## hexagonal Ti$_{4}$GaSiC$_{2}$ (P$\bar{6}$m2), at the lattice parameters of Ti$_{4}$CdSiC$_{2}$
r2SCAN results
DOS near E$_{F}$ (about ±0.2 eV): 0.385 states/eV per atom

## W2RuAg (P4/mmm)
WC results
DOS near E$_{F}$ (about ±0.2 eV): 0.622 states/eV per atom
average v$_{F}$: 4.534 10⁵ m/s